First-principles data

Ni3WP5 (P2_1/m, no. 11) was studied in PET-MAD, harmonic, on a structure that the potential relaxed and DFT didn't, where its lowest Γ-point optical phonon frequency from a machine-learned potential (negative if imaginary) equals 25 1/cm, its MLIP highest zone-center phonon frequency without the non-analytical correction equals 439 1/cm, its lowest vibrational wavenumber among modes that double the unit cell (machine-learned force field, negative when imaginary) equals 11 1/cm, its frequency of the most unstable phonon mode with a machine-learned interatomic potential (negative, or 0 if all modes are stable) equals 0 1/cm, its phonon ω_max (MLIP) equals 440 1/cm and its mean phonon frequency ⟨ω⟩ (MLIP) equals 257 1/cm.

Within r2SCAN+rVV10, NbSiSe3 (R-3, no. 148) is found to have an exfoliation energy normalised by in-plane area of 20.1 meV Å⁻².

Within r2SCAN+rVV10, Fr6Te2S (Pnma, no. 62) is found to have a modulus of rigidity (G) of 5 GPa and an elastic modulus of 13 GPa.

Within r2SCAN meta-GGA, Ba6MgF14 (R-3) is found to have a density of 4.78 g/cm³, an energy above the lowest-energy combination of other phases of 83 meV/atom and a crystal binding energy relative to isolated atoms of 5.30 eV per atom.